Simulation summary

A fluorine atom occupying an oxygen lattice site in ScAlO3 perovskite (Wyckoff position 4c at (0.46, 0.25, 0.62)) was studied in r²SCAN with HSE06 band edges (remark: further charges may be stable), where its free-to-bound emission linewidth at 300 K (hole capture in charge state 0) equals 0.66 eV.